Calculated properties

At the HSE06 level, Na4Ni7P6O24 in Cm, No. 8 shows a max. abs. magnetic moment per Ni atom (within atomic spheres) of 1.74 μ_B.